{"formula": "ordered Ge2.5Si0.5N4", "sg": "I-4", "xc": "PBEsol", "remark": "doubtful", "hole conductivity effective mass (directional harmonic mean) [m₀]": 1.410}
{"formula": "MnFe2", "sg": "P-3m1", "case": "+0.75% biaxial strain in the (10-10) plane", "xc": "PBE", "mean atomic volume [Å3/atom]": 11.4}
{"formula": "Nb3CN2", "sg": "C2/m", "xc": "PET-OMAD-S (machine-learned potential)", "formation energy [eV atom⁻¹]": -1.02}
{"formula": "Ga2AlNAs2", "sg": "P3m1", "xc": "MACE-MPA-0 (machine-learned potential)", "bulk modulus K [GPa]": 83}